{"formula": "non-crystalline Ta2O5 with 4.7 surface OH groups per square nanometer", "case": "MoCl5 adsorbed on a full inhibitor layer of butanethiol (bound by BuSH + OH* → C4H9S* + H2O; 3.1 per nm²), 1.27 nm² cell", "xc": "r²SCAN+rVV10", "remark": "one patch of a glass that a learned potential made; the slab has a lower form", "nearest-neighbour distance from the molecule's Cl to surface Ta [Å]": 2.51, "shortest distance from the molecule's Mo to an inhibitor's S [Å]": 2.45, "vertical distance of the precursor's Mo above the undisturbed layer's highest heavy atom [Å]": -1.4, "net Bader charge of the adsorbed molecule [e]": -0.36}